First-principles data

SOGGA run on TiRu5Si4 (P4/mmm), (110) surface, 8.3 Å film finished: calculated band gap Eg = 0.00 eV